DFT results

Formula  Space group  System  Method  Result
TcTiRa₂O₆  Amm2  -  r²SCAN  volume per atom 14 Å³/atom
Eu₃CaN₂  R3m  -  r2SCAN+U  E(trivalent) − E(divalent) 0.49 eV per ion; (V_divalent − V_trivalent)/V_divalent 12.7 %
Mn₂Na₃O₅  P1̄  -  a learned potential, which relaxed it where DFT didn't  MLIP-optimized volume 10.34 Å³/atom; MLIP formation energy of the MLIP-relaxed structure -1.939 eV per atom; energy above hull after MLIP-only relaxation 47 meV atom⁻¹
IrScSi  P6̄2m  -  r²SCAN  density 9.39 g cm⁻³; decomposition energy (negative if stable) 50 meV atom⁻¹; crystal binding energy relative to isolated atoms 6.46 eV per atom; density of states at the Fermi energy 0.26 per eV per atom
RbAuS2  P4/mbm  -  r²SCAN  calculated direct band gap 1.79 eV
Ga₅Co₂Mg  Pnnm  -  GGA-PBE  volume per atom 16 Å³/atom
TaYSr₂O₆  Fm3̄m  -  r2SCANh  formation enthalpy -3.4 eV per atom
B2 RhMg  -  -  GGA-PBE  density 6.94 g cm⁻³; decomposition energy (negative if stable) -75 meV atom⁻¹; crystal binding energy relative to isolated atoms 4.05 eV per atom; density of states at the Fermi energy 0.56 per eV per atom
ZnFeRhO4  Imma  -  r2SCAN+U  volume per atom 11 Å³/atom
RuNa₂O₄  Fd3̄m  -  r²SCAN  density 3.79 g cm⁻³; decomposition energy (negative if stable) 58 meV atom⁻¹; crystal binding energy relative to isolated atoms 4.24 eV per atom
Au₂HgS₂  P2₁  start: r²SCAN  GW (G₀W₀@r2SCAN)  calculated band gap 2.0 eV
ScCdKTe₃  R3m  -  HSE  volume per atom 34 Å³/atom